Calculated properties

At the r2SCAN+rVV10 level, Nb on W's site beside an adatom of H in free-standing monolayer 2H-WS2 (remark: the same atoms are lower as another defect; such values missed their lab check) shows a transition level above valence band (0/-1) of 2.10 eV, a transition level below conduction band (0/-1) of -0.13 eV and a transition level relative to the vacuum level (0/-1) of -3.85 eV.
According to r2SCAN-D4//ωB97X-D3(BJ), the SiF(NH2)⁺ + NH2⁻ channel in the electron-impact ion-pair dissociation of gas-phase SiF(NH2)2 (remark: not checked against measurements) has a thermochemical threshold energy at 0 K of 11.14 eV.
According to r2SCAN + T-matrix, a substitutional Nb impurity at the Si site (Nb_{Si}) in 3C-SiC (F-43m) (charge +1) (remark: not checked against measurements; the defect's scattering is probably a little low; a weak resonance can come from the cell's size) has a resonant phonon-scattering frequency of 5.1 THz.
At the optB88-vdW//rev-vdW-DF2 level, CCHCCHO(a) → CCHCCO(a) + H(a) on the Ru(10-15) facet (remark: not checked against measurements) shows a reaction energy (each species adsorbed separately) of 0.17 eV.
According to HSE06-D3(BJ)//r2SCAN+rVV10 with a ωB97M-V cluster correction, the etch step H(g) → H (on the site's own Si), with the surface's Ge-Si parted (the first reaction of H• near the Si-Ge dimer bond of (*Ge)2(*GeF)SiF) on Si0.5Ge0.5(100)-(2×1) with one F per dimer atom (at a site where one Si atom starts bonded to F at 1.59, Ge at 2.38, Ge at 2.39, Ge at 2.46 Å, 1.22 nm² cell) (remark: not checked against measurements; its electronic state is in doubt; one random arrangement of the alloy) has a reaction energy (from the separated reactants to the product) of -1.33 eV.
According to r2SCAN meta-GGA, an N vacancy close to the Si3N4/GaN interface for the two polar orientations of GaN (4.0 Å into the amorphous Si3N4 from interface 2, the N face, (000-1), of GaN against Si3N4, at a site bonded to 3 Si) (remark: one site in one model; one charge is only metastable; the defect moves or rebonds away from this site; the same calculation in HSE06 missed its lab check) has a transition level above valence band of GaN (+1/-1) of 2.49 eV.
At the optB88-vdW//r2SCAN+rVV10 level, H2 adsorbed on Si(100)-(2×1), with one H on each dimer atom, carrying the product of Si-H* + MoCl5 → Si-MoCl4* + HCl (1.18 nm² cell) (remark: not checked against measurements) shows a molecular adsorption energy (negative if bound) of -0.05 eV.
According to r2SCAN with HSE06 band edges, a H interstitial defect (H_{i}) in ferroelectric orthorhombic ZrO2 (in the growth that favours it most, with chemical potentials relative to the elements of -0.71 eV for H) (remark: a lower state may be missing; not checked against measurements) has a formation energy with Fermi level at valence band top (charge +1) of -1.92 eV, a formation energy with Fermi level at valence band top (charge -1) of 5.82 eV and a formation energy with Fermi level in mid gap of 0.83 eV.
According to HSE06-D3(BJ)//r2SCAN+rVV10, the etch step (*O)3GeF + HF(g) → (*O)2GeF2 + *OH (HF breaking the Ge-O back bond; Ge in place of the reacting Si atom) on (101) surface of α-cristobalite SiO2 with a single-silanol density of 4.9 nm⁻² (1.63 nm² cell) (remark: not checked against measurements) has an adsorption energy before reaction (negative if bound) of -0.62 eV, a reaction energy (from the separated reactants to the product) of -0.13 eV and a reaction energy (from the separated reactants to the product, at the best site found) of -0.19 eV.
According to r2SCAN+rVV10, a shorted capacitor of tetragonal (P4mm) BaTiO3 (001) between Ir(001) electrodes (16 cation planes thick, ending in TiO2 below and BaO above, fcc Ir strained to fit the film, abrupt single-domain model, polarized away from the top interface) (remark: not checked against measurements; carriers spilled into the film in r2SCAN+rVV10, so barriers and fields reflect a pinned band edge, not the interface) has an out-of-plane polarization in the film's middle as a share of the bulk's of 87 %.
According to HSE06 hybrid DFT, an interstitial O2 molecule in a-InGaZnO of composition In:Ga:Zn = 3:2:1 (at a site beside a void where it rests at charge 0 as a triplet O2 molecule, with O bonded to no metal, and O bonded to no metal) (remark: a learned potential made the glass; not checked against measurements, and a related check on crystals missed; one site in one model) has a transition level below conduction band (0/-1) of -0.22 eV.
At the r2SCAN meta-GGA level, a Ga atom (bonded to 4 O; 2.70 Å from the defect) at interstitial H (charge -1; as H on metal; nearest metals Ga at 1.6 Å, Zn at 1.9 Å, Zn at 2.6 Å, Ga at 2.7 Å and Ga at 3.1 Å) in amorphous In-Ga-Zn oxide (In:Ga:Zn = 1:3:6) (remark: such values missed their lab check; a learned potential made the glass; usually not the lowest form at this charge) shows a quadrupole coupling C_Q of ⁷¹Ga of -10.2 MHz and a field-gradient asymmetry η of 0.72.
According to B2GP-PLYP-D3(BJ)//ωB97X-D3(BJ), the gas-phase dissociative electron attachment e⁻ + MoCp2(OH) → MoCp(OH)⁻ + Cp (remark: not checked against measurements; spin-contaminated; an electronic state is unsure) has a thermochemical threshold energy at 0 K of 3.49 eV.
According to rev-vdW-DF2, C2 on the Al/Rh-terminated (110) surface of RhAl has a net Bader charge on the adsorbate of -1.48 e, a work function change on adsorption (one adsorbate per 1.01 nm²) of 0.12 eV and a highest harmonic wavenumber of the adsorbate of 1590 cm-1.
At the RPBE on rescaled r2SCAN geometries level, Ir (Fm-3m) (remark: not checked against measurements) shows a bulk ballistic conductance per area at 300 K (along [001]) of 2.01 ×10¹⁵ S/m².
At the r2SCAN meta-GGA level, Cl_O in amorphous In-Ga-Zn-O (In:Ga:Zn = 2:1:1) (at an O site originally bonded to Zn at 1.94 Å, In at 2.12 Å, In at 2.14 Å, In at 2.19 Å, Fermi level at the conduction band minimum, against ½Cl2 and ½O2) (remark: a learned potential made the glass; not checked against measurements; one site in one model; includes a lasting rearrangement of the glass) shows a formation energy (charge +1) of 1.67 eV.
At the r2SCAN meta-GGA level, an O atom (bonded to 3 In and 1 Zn; 3.11 Å from the defect) at an O vacancy holding one H (charge -1; as H on metal; the missing O was bonded to 3 In and 1 Zn; nearest metals In at 1.9 Å, In at 2.2 Å, In at 2.2 Å, In at 2.4 Å and Zn at 2.9 Å) in amorphous 4:2:3 indium-gallium-zinc oxide (remark: not checked against measurements; a learned potential made the glass; it may ionize in a larger cell; metals trap two of the electrons, and in HSE06 such forms are almost never as stable as charge +1; without the cell's charged background, about 0.2 eV higher per unit of positive charge; with the core hole its sign may differ) shows an initial-state O 1s binding-energy shift (relative to its element's mean in the defect-free film) of -0.11 eV and an initial-state O 1s binding-energy shift (relative to the same atom without the defect) of 0.07 eV.
At the PBEsol ΔSCF on HSE06 geometries level, a Si atom (bonded to 3 O at 1.60 to 1.65 Å and 1 Si at 2.31 Å; 1.3 Å from the defect's centre; 2.1 Å into the amorphous SiO2 from the interface) at an O vacancy (charge 0; 2.5 Å into the amorphous SiO2 from the interface) in a stack of Si(110) with an overlayer of SiO2 (remark: atoms' shifts narrowly missed their lab check; one small model of the interface; the frozen core made Si's shifts 12% too large in test molecules; includes this model's interface dipole) shows a core-level Si 2p binding-energy shift (relative to the mean line inside the Si without the defect) of 2.33 eV, an initial-state part of the Si 2p shift (relative to the mean line inside the Si without the defect) of 0.72 eV and a final-state (screening) part of the Si 2p shift (relative to the mean line inside the Si without the defect) of 1.61 eV.
At the optB88-vdW//rev-vdW-DF2 level, the reaction (Cp)* + O* → cyclo[CCHCHCHCH]* + OH* on Ni(111) (remark: not checked against measurements) shows a reaction energy (each species adsorbed separately) of 0.90 eV.
According to HSE06 + Boltzmann transport with a constant relaxation time, Lu3BC3 (Cmcm) (r2SCAN structure, axes a < b < c) (remark: the same calculation in r2SCAN missed its lab check on Hall coefficients for a constant mean free path) has an ordinary weak-field Hall coefficient at 295 K (negative if electron-like) (field along a) of -27.6 ×10⁻¹⁰ m³/C, an ordinary weak-field Hall coefficient at 295 K (negative if electron-like) (field along b) of -28.9 ×10⁻¹⁰ m³/C, an ordinary weak-field Hall coefficient at 295 K (negative if electron-like) (field along c) of 56.2 ×10⁻¹⁰ m³/C and an ordinary weak-field Hall coefficient at 295 K (negative if electron-like) (averaged over directions) of -0.096 ×10⁻¹⁰ m³/C.
According to PBEsol (partly with r2SCAN force constants) + T-matrix and Boltzmann transport, F on N's site in wurtzite GaN (P63mc) (charge +2, no free-carrier scattering, 1e20 defects/cm³) (remark: the same calculation in r2SCAN missed its lab check on dopants that give free carriers; the defect's scattering is probably a little low) has a mean phonon-defect scattering rate (1 THz) of 0.061 ns⁻¹, a mean phonon-defect scattering rate (1.5 THz) of 0.37 ns⁻¹, a mean phonon-defect scattering rate (2 THz) of 1.6 ns⁻¹, a mean phonon-defect scattering rate (3 THz) of 57 ns⁻¹, a mean phonon-defect scattering rate (4 THz) of 73 ns⁻¹ and a mean phonon-defect scattering rate (6 THz) of 71 ns⁻¹.
According to ωB97M-V//ωB97X-D3(BJ), the gas-phase dissociative ionization e⁻ + Mo(allyl)(CO) → Mo(CO) + allyl⁺ + 2 e⁻ (remark: not checked against measurements; a ground state's spin is unsure) has a thermochemical threshold energy at 0 K of 10.95 eV.
At the HSE06 (relaxed in HSE06) level, self-trapped holes (a peroxide at charge +2) in amorphous Ga-Zn oxide (Ga:Zn = 1:5) (on atoms within a few Å of an O site at the top of the valence band, originally bonded to Zn at 1.91 Å, Zn at 1.92 Å, Zn at 2.06 Å, Zn at 2.08 Å, Fermi level at the conduction band minimum, against the perfect film) (remark: a learned potential made the glass; not checked against measurements, and a related check on crystals missed; one site in one model; a lower form of another sort isn't counted) shows a formation energy (charge +1) of 2.37 eV.
According to CCSD(T)//ωB97X-D3(BJ), the dissociation of gaseous Li(OAc) into Li and OAc (remark: not checked against measurements) has a bond dissociation energy at 0 K of 5.27 eV.
At the r2SCAN+rVV10 on r2SCAN geometries level, one extra La atom in carbon-doped silicon oxide (SiCOH) with a 1:3 methyl-to-Si ratio (charge +1, mean over cells) (remark: not checked against measurements; the glass is a bond-switching model; a lower path may be missing) shows a barrier to migrate 10 Å from its lowest site of 2.97 eV.
According to r2SCAN+rVV10, a C atom (in C3H9Si; bonded to 3 H and Si) of reacted SiMe3Cl (split into C3H9Si (on Mo) and Cl (on Mo)) on clean (110) surface of molybdenum (coverage 0.89 per nm²) (remark: other products may be lower) has a shortest bond length C-H of 1.09 Å, a longest bond length C-H of 1.10 Å, a bond length C-Si of 1.89 Å and a height above the adsorbate-free surface's top heavy atom of 3.5 Å.
According to r2SCAN-D4/SMD//B3LYP-D4, the reaction in water of the H2PO4⁻ anion with the silicon nitride model compound Si(OH)3-N(SiH3)2 to break the Si–N bond (3 further explicit waters, etchant at 1 mol/L, associative path) (remark: this method missed its lab check) has a Gibbs energy of the reactant complex relative to the separated reactants (25 °C) of -0.1 kJ/mol, a Gibbs energy of the first transition state relative to the separated reactants (Si-O forms, 25 °C) of 34.7 kJ/mol, a Gibbs energy of the first intermediate relative to the separated reactants (adduct, 25 °C) of 31.4 kJ/mol, a Gibbs energy of the second transition state relative to the separated reactants (H transfer, 25 °C) of 56.8 kJ/mol, a Gibbs energy of the second intermediate relative to the separated reactants (adduct, 25 °C) of 22.2 kJ/mol and a Gibbs energy of the third transition state relative to the separated reactants (Si-N breaks, 25 °C) of 22.5 kJ/mol.
According to r2SCAN+rVV10, an inhibitor layer of butylsilane (bound by SiH3(nBu) → SiC4H11* + ½ H2) on clean TiN(100) surface (1.78 nm² cell) (remark: this method missed its lab check on layers' densities and losses; its electronic state is in doubt; the full layer is unfavourable at 200 °C and 100 Pa) has a saturation coverage (until sites run out or further molecules gain over 0.5 eV less than the first) of 5.6 molecules per nm².
At the optB88-vdW//rev-vdW-DF2 level, the reaction Al(dmap)* → Al* + dmap* on Al-terminated θ-CuAl2(001) (dmap: 1-dimethylamino-2-propoxide) (remark: the same calculation in rev-vdW-DF2 missed its lab check; DFT didn't follow the whole path) shows an activation barrier from the adsorbed reactant of 1.06 eV.
According to PBEsol on r2SCAN+rVV10 geometries, Ce in place of Hf at the head-to-tail 90° domain wall on (011) in polar orthorhombic (Pca21) HfO2 (a twin that exchanges b and c, by the operation (a,c,b), charge 0, defect at (0, 0, 0) of the non-polar parent's cell, one defect per 74 Å² of wall) (remark: not checked against measurements) has a size of its energy difference between the two domains of 0.001 eV.
At the DD-PBE0 on HSE06 geometries level, a native O interstitial (O_{i}) in cubic Y2O3 (Ia-3) (charge -1, spin 1/2, about C1 symmetry, nucleus: Y with 7 O at 2.25 to 2.46 Å, 2.46 Å from the atom with the most spin) (remark: this charge is never the stable one; the isotropic part lacks core polarization) shows an isotropic ⁸⁹Y hyperfine coupling a of -0.68 MHz and an axial ⁸⁹Y hyperfine coupling b (A∥ = a + 2b) of -1.65 MHz.
At the r2SCAN+rVV10 level, the reaction Hf-O + H2 → Hf-H + H-O of one molecule with one Hf-O bond in HfO2 with an amorphous structure (at one 2 Å bond picked as typical, with the attacked Hf bonded to 5 O, and the leaving O to 4 Hf at angles of 102°, 108° and 123° to the bond) (remark: a learned potential made the glass) shows a computed gap of the cell at Γ (before the molecule comes) of 4.24 eV and a computed gap of the cell at Γ (with the molecule beside it, before it reacts) of 4.28 eV.